When one Na atom adsorbed on a freestanding 1H-MoS₂ monolayer bearing one upper-surface V_S, at 2% biaxial tension (where it lands from above) is calculated with r2SCAN+rVV10, the shortest Na-S distance is 3.13 Å.